rev-vdW-DF2 gives an ordered monolayer of the alcohol C12H26O (R-OH → RO* + H*, R = dodecyl, H* on a surface anion) on bare monoclinic HfO2(001) (2.53 molecules per nm², 2 per cell) (remark: this kind of calculation missed its lab check; such tilts were far too large; includes a rearrangement of the surface) an average cant angle of the tails, measured from the surface normal of 64.5 °. rev-vdW-DF2 predicts that an ordered monolayer of C6H6O (R-OH → RO* + H*, R = phenyl, H* on a surface anion) on bare Cu2O(111) (4.84 molecules per nm², 3 per cell) (remark: this kind of calculation missed its lab check; such tilts were far too large; a non-stoichiometric surface may be more stable; not every molecule is bonded to the surface; protons moved, so the layer isn't quite the equation's product; includes a rearrangement of the surface) has an average cant angle of the tails, measured from the surface normal of 38 °. rev-vdW-DF2 gives an ordered monolayer of the aminosilane C22H49NSi (O-H* + R-SiMe2(NMe2) → O-SiMe2R* + HNMe2, R = octadecyl) on α-Al2O3(0001) hydroxylated to 15.3 bridge-bonded OH per nm² (surface density 2.56 molecules per nm², 2 in each cell) (remark: this kind of calculation missed its lab check; such tilts were far too large) an average cant angle of the tails, measured from the surface normal of 60 °. rev-vdW-DF2 predicts that an ordered monolayer of the phosphonic acid C6H7O3P (R-PO(OH)2 → RPO3* + H2, R = phenyl) on clean copper (111) surface (surface density 4.55 molecules per nm², 2 in each cell) (remark: this kind of calculation missed its lab check; such tilts were far too large) has an average cant angle of the tails, measured from the surface normal of 0.5 °.